1. exchange reaction MoO<sub>2</sub>Br<sub>2</sub>(g) + Al(C<sub>2</sub>H<sub>5</sub>)<sub>3</sub>(g) → MoO<sub>2</sub>(C<sub>2</sub>H<sub>5</sub>)Br(g) + Al(C<sub>2</sub>H<sub>5</sub>)<sub>2</sub>Br(g): transition-state theory with Eckart tunneling on PBE0-D3(BJ)//ωB97X-D3(BJ) (remark: not checked against measurements; overstated, as the saddle lies below the reactants) log10 of the high-pressure-limit rate constant (cm³ molecule⁻¹ s⁻¹) at 100 °C -10.8, log10 of the high-pressure-limit rate constant (cm³ molecule⁻¹ s⁻¹) at 200 °C -12.0, log10 of the high-pressure-limit rate constant (cm³ molecule⁻¹ s⁻¹) at 300 °C -12.7, log10 of the high-pressure-limit rate constant (cm³ molecule⁻¹ s⁻¹) at 400 °C -13.2
2. gas-phase reaction Si(OCH3)3(CH2CH2CH3) + SiH3NHSiH3 → Si(OCH3)2(N(SiH3)2)(CH2CH2CH3) + CH3OH, second reactant: a molecular model of an imide bridge; surface modeled: silicon nitride: transition-state theory with Eckart tunneling on PBE0-D3(BJ)//ωB97X-D3(BJ) (remark: not checked against measurements) log10 of the high-pressure-limit rate constant (cm³ molecule⁻¹ s⁻¹) at 100 °C -34.4, log10 of the high-pressure-limit rate constant (cm³ molecule⁻¹ s⁻¹) at 200 °C -30.8, log10 of the high-pressure-limit rate constant (cm³ molecule⁻¹ s⁻¹) at 300 °C -28.3, log10 of the high-pressure-limit rate constant (cm³ molecule⁻¹ s⁻¹) at 400 °C -26.6
3. gas-phase oxidative addition Rh(C2H4)Cp + H2O → RhH(C2H4)Cp(OH): transition-state theory with Eckart tunneling on r2SCAN-D4//ωB97X-D3(BJ) (remark: the same calculation in ωB97M-V missed its lab check on rates; may be far slower at low pressure) log10 of the high-pressure-limit rate constant (cm³ molecule⁻¹ s⁻¹) at 100 °C -14.3, log10 of the high-pressure-limit rate constant (cm³ molecule⁻¹ s⁻¹) at 200 °C -14.1, log10 of the high-pressure-limit rate constant (cm³ molecule⁻¹ s⁻¹) at 300 °C -14.0, log10 of the high-pressure-limit rate constant (cm³ molecule⁻¹ s⁻¹) at 400 °C -13.9
4. addition reaction MoOCl<sub>4</sub> + H<sub>2</sub> → MoH(OH)Cl<sub>4</sub> in the gas phase: transition-state theory with Eckart tunneling on r2SCAN-D4//ωB97X-D3(BJ) (remark: not checked against measurements; may be far slower at low pressure) log10 of the high-pressure-limit rate constant (cm³ molecule⁻¹ s⁻¹) at 100 °C -39.9, log10 of the high-pressure-limit rate constant (cm³ molecule⁻¹ s⁻¹) at 200 °C -34.4, log10 of the high-pressure-limit rate constant (cm³ molecule⁻¹ s⁻¹) at 300 °C -30.6, log10 of the high-pressure-limit rate constant (cm³ molecule⁻¹ s⁻¹) at 400 °C -27.8
5. the gas-phase abstraction AlCl3 + CH3 → AlCl2 + CH3Cl: transition-state theory with Eckart tunneling on ωB97M-V//ωB97X-D3(BJ) log10 of the high-pressure-limit rate constant (cm³ molecule⁻¹ s⁻¹) at 100 °C -31.3, log10 of the high-pressure-limit rate constant (cm³ molecule⁻¹ s⁻¹) at 200 °C -27.4, log10 of the high-pressure-limit rate constant (cm³ molecule⁻¹ s⁻¹) at 300 °C -24.8, log10 of the high-pressure-limit rate constant (cm³ molecule⁻¹ s⁻¹) at 400 °C -22.9
6. gas-phase reaction Al(CH3)3 + Si(OH)(NH2)3 → Al(OSi(NH2)3)(CH3)2 + CH4, second reactant: a molecular model of a silanol on nitride; surface modeled: silicon nitride: transition-state theory with Eckart tunneling on r2SCAN-D4//ωB97X-D3(BJ) (remark: not checked against measurements; overstated, as the saddle lies below the reactants) log10 of the high-pressure-limit rate constant (cm³ molecule⁻¹ s⁻¹) at 100 °C -9.6, log10 of the high-pressure-limit rate constant (cm³ molecule⁻¹ s⁻¹) at 200 °C -10.4, log10 of the high-pressure-limit rate constant (cm³ molecule⁻¹ s⁻¹) at 300 °C -11.3, log10 of the high-pressure-limit rate constant (cm³ molecule⁻¹ s⁻¹) at 400 °C -11.8
7. gas-phase reaction Si(CH3)2(N(CH3)2)2 + cyclo[NHSiH2NHSiH2] → Si(CH3)2(N(CH3)2)(cyclo[NSiH2NHSiH2]) + HN(CH3)2, second reactant: a molecular model of a silazane ring of two Si; surface modeled: silicon nitride: transition-state theory with Eckart tunneling on r2SCAN-D4//ωB97X-D3(BJ) (remark: not checked against measurements; a structure keeps a stray imaginary mode) log10 of the high-pressure-limit rate constant (cm³ molecule⁻¹ s⁻¹) at 100 °C -31.7, log10 of the high-pressure-limit rate constant (cm³ molecule⁻¹ s⁻¹) at 200 °C -28.4, log10 of the high-pressure-limit rate constant (cm³ molecule⁻¹ s⁻¹) at 300 °C -26.2, log10 of the high-pressure-limit rate constant (cm³ molecule⁻¹ s⁻¹) at 400 °C -24.7
8. exchange reaction MoOF<sub>4</sub>(g) + AlH<sub>3</sub>(g) → MoH(O)F<sub>3</sub>(g) + AlH<sub>2</sub>F(g): transition-state theory with Eckart tunneling on ωB97M-V//ωB97X-D3(BJ) (remark: not checked against measurements; in ωB97M-V at 300 °C it's limited by collisions, so only an upper bound; overstated, as the saddle lies below the reactants; the pair may be trapped as a complex) log10 of the high-pressure-limit rate constant (cm³ molecule⁻¹ s⁻¹) at 100 °C -9.4, log10 of the high-pressure-limit rate constant (cm³ molecule⁻¹ s⁻¹) at 200 °C -9.3, log10 of the high-pressure-limit rate constant (cm³ molecule⁻¹ s⁻¹) at 300 °C -9.3, log10 of the high-pressure-limit rate constant (cm³ molecule⁻¹ s⁻¹) at 400 °C -9.2
9. the gas-phase reaction HfCl4 + Si(OH)(NH2)3 → Hf(OSi(NH2)3)Cl3 + HCl, second reactant: a molecular model of a silanol on nitride; surface modeled: silicon nitride: transition-state theory with Eckart tunneling on ωB97M-V//ωB97X-D3(BJ) (remark: not checked against measurements; another of the model's groups binds in the highest saddle, which may lie too low; overstated, as the saddle lies below the reactants) log10 of the high-pressure-limit rate constant (cm³ molecule⁻¹ s⁻¹) at 100 °C -9.6, log10 of the high-pressure-limit rate constant (cm³ molecule⁻¹ s⁻¹) at 200 °C -10.3, log10 of the high-pressure-limit rate constant (cm³ molecule⁻¹ s⁻¹) at 300 °C -11.2, log10 of the high-pressure-limit rate constant (cm³ molecule⁻¹ s⁻¹) at 400 °C -11.9
10. gas-phase reaction WF6 + Si(OCH3)(OSiH3)3 → W(OSi(OSiH3)3)F5 + CH3F, second reactant: a molecular model of a methoxy group; surface modeled: silica: transition-state theory with Eckart tunneling on PW6B95-D3(BJ)//ωB97X-D3(BJ) (remark: not checked against measurements) log10 of the high-pressure-limit rate constant (cm³ molecule⁻¹ s⁻¹) at 100 °C -45.7, log10 of the high-pressure-limit rate constant (cm³ molecule⁻¹ s⁻¹) at 200 °C -39.4, log10 of the high-pressure-limit rate constant (cm³ molecule⁻¹ s⁻¹) at 300 °C -35.2, log10 of the high-pressure-limit rate constant (cm³ molecule⁻¹ s⁻¹) at 400 °C -32.3
11. gas-phase reaction MoF6 + C6H5OH → Mo(OC6H5)F5 + HF, second reactant: a molecular model of a phenolic hydroxyl; surface modeled: an oxidised carbon mask, or a resist: transition-state theory with Eckart tunneling on PBE0-D3(BJ)//ωB97X-D3(BJ) (remark: not checked against measurements) log10 of the high-pressure-limit rate constant (cm³ molecule⁻¹ s⁻¹) at 100 °C -22.8, log10 of the high-pressure-limit rate constant (cm³ molecule⁻¹ s⁻¹) at 200 °C -21.3, log10 of the high-pressure-limit rate constant (cm³ molecule⁻¹ s⁻¹) at 300 °C -20.2, log10 of the high-pressure-limit rate constant (cm³ molecule⁻¹ s⁻¹) at 400 °C -19.5
12. oxidative addition reaction W(CO)<sub>5</sub> + Si<sub>2</sub>H<sub>6</sub> → W(SiH<sub>3</sub>)<sub>2</sub>(CO)<sub>5</sub> in the gas phase: transition-state theory with Eckart tunneling on ωB97M-V//ωB97X-D3(BJ) (ωB97X-V for some structures) (remark: this method missed its lab check on rates; overstated, as the saddle lies below the reactants; may be far slower at low pressure) log10 of the high-pressure-limit rate constant (cm³ molecule⁻¹ s⁻¹) at 100 °C -11.5, log10 of the high-pressure-limit rate constant (cm³ molecule⁻¹ s⁻¹) at 200 °C -12.0, log10 of the high-pressure-limit rate constant (cm³ molecule⁻¹ s⁻¹) at 300 °C -12.4, log10 of the high-pressure-limit rate constant (cm³ molecule⁻¹ s⁻¹) at 400 °C -12.6
13. the gas-phase protolysis RuCp2 + HCl → RuCpCl + CpH: transition-state theory with Eckart tunneling on PBE0-D3(BJ)//ωB97X-D3(BJ) (remark: the same calculation in ωB97M-V missed its lab check on rates) log10 of the high-pressure-limit rate constant (cm³ molecule⁻¹ s⁻¹) at 100 °C -33.0, log10 of the high-pressure-limit rate constant (cm³ molecule⁻¹ s⁻¹) at 200 °C -28.6, log10 of the high-pressure-limit rate constant (cm³ molecule⁻¹ s⁻¹) at 300 °C -25.7, log10 of the high-pressure-limit rate constant (cm³ molecule⁻¹ s⁻¹) at 400 °C -23.7
14. gas-phase silylation Ru(EtCp)(dmpd) + SiH4 → Ru(EtCp)(SiH3) + Hdmpd, Hdmpd: 2,4-dimethyl-1,3-pentadiene, dmpd: 2,4-dimethylpentadienyl: transition-state theory with Eckart tunneling on PBE0-D3(BJ)//ωB97X-D3(BJ) (remark: not checked against measurements; in ωB97M-V at 300 °C it's limited by the products' separation, so only an upper bound) log10 of the high-pressure-limit rate constant (cm³ molecule⁻¹ s⁻¹) at 100 °C -34.4, log10 of the high-pressure-limit rate constant (cm³ molecule⁻¹ s⁻¹) at 200 °C -28.2, log10 of the high-pressure-limit rate constant (cm³ molecule⁻¹ s⁻¹) at 300 °C -24.1, log10 of the high-pressure-limit rate constant (cm³ molecule⁻¹ s⁻¹) at 400 °C -21.3
15. the gas-phase oxidative addition Pt(CH3)2(CO) + H2 → PtH2(CH3)2(CO): transition-state theory with Eckart tunneling on PBE0-D3(BJ)//ωB97X-D3(BJ) (remark: the same calculation in ωB97M-V missed its lab check on rates; needs a change of spin, so may be far slower; may be far slower at low pressure; a path in another spin may be far faster; strong spin-orbit coupling is left out) log10 of the high-pressure-limit rate constant (cm³ molecule⁻¹ s⁻¹) for the triplet pathway at 100 °C -36.6, log10 of the high-pressure-limit rate constant (cm³ molecule⁻¹ s⁻¹) for the triplet pathway at 200 °C -31.2, log10 of the high-pressure-limit rate constant (cm³ molecule⁻¹ s⁻¹) for the triplet pathway at 300 °C -27.7, log10 of the high-pressure-limit rate constant (cm³ molecule⁻¹ s⁻¹) for the triplet pathway at 400 °C -25.2
16. the gas-phase reaction MoO2Br2 + HOSiH2OSiH2OH → MoO2(OSiH2OSiH2OH)Br + HBr, second reactant: a molecular model of a pair of neighbouring silanols; surface modeled: silica: transition-state theory with Eckart tunneling on ωB97M-V//ωB97X-D3(BJ) (remark: not checked against measurements; a proton relay through the neighboring OH wasn't searched, and can be far lower; another of the model's groups binds in the highest saddle, which may lie too low) log10 of the high-pressure-limit rate constant (cm³ molecule⁻¹ s⁻¹) at 100 °C -17.3, log10 of the high-pressure-limit rate constant (cm³ molecule⁻¹ s⁻¹) at 200 °C -17.2, log10 of the high-pressure-limit rate constant (cm³ molecule⁻¹ s⁻¹) at 300 °C -17.1, log10 of the high-pressure-limit rate constant (cm³ molecule⁻¹ s⁻¹) at 400 °C -17.0